Simulation summary

a regular Si-Si bond near the interface of SiO2 on Si(001), 0.2 Å into the amorphous SiO2 from interface 2; HISS (remark: one site in one model; shallow levels aren't counted); equilibrium charge state for any Fermi level position in the Si gap 0.00 e